Computed values

PdAuCa$_{2}$ [P4/mmm, No. 123] by LAK => computed band-gap energy 0.00 eV
CdSiN$_{2}$ [I$\bar{4}$2d, No. 122], P = 8 GPa by PET-OMAD-S+D3(BJ) (machine-learned potential) => minimum optical phonon frequency ω$_{min}$ at the Γ point (imaginary modes negative) 103.0 cm-1, directionally averaged lattice thermal conductivity κ$_{L}$ at 300 K 28.88 W/mK, lattice thermal conductivity perpendicular to the c axis at 300 K 30.57 W/mK, c-axis lattice thermal conductivity at 300 K 25.51 W/mK, average κ$_{L}$ at 300 K (isotopically pure) 30.97 W/mK
InZnY$_{2}$ [Fm$\bar{3}$m, No. 225] by LDA => average volume per atom 23.0 Å³/atom
Ba$_{4}$N$_{2}$ClI [R$\bar{3}$m, No. 166] by PET-OMat-S (machine-learned potential) => G$_{H}$ 18.27 GPa, Young's modulus E in the Hill approximation 47.01 GPa, C$_{11}$ 61.02 GPa, C$_{12}$ 24.35 GPa, C$_{13}$ 22.99 GPa, C$_{33}$ 68.22 GPa
ZrHf$_{3}$H$_{8}$ [I4/mmm, No. 139] by OFR2 => average volume per atom 8.6 Å³/atom
PbGeSi$_{6}$ [Amm2, No. 38] by r2SCAN => density 4.143 g cm⁻³, average nearest-neighbor distance ⟨d$_{NN}$⟩ 2.401 Å, a-axis length 3.975 Å, b-axis lattice constant 7.981 Å, cell length c 11.33 Å, mean Pb-site bond distance (CN = 4) 2.571 Å
Pt$_{4}$S$_{2}$Se$_{5}$Te [P3m1, No. 156] by rVV10 => average volume per atom 21.7 Å³/atom
Cu$_{2}$Mg$_{2}$Ba$_{3}$P$_{4}$ [P$\bar{3}$m1, No. 164] by HSE06 => average volume per atom 24.2 Å³/atom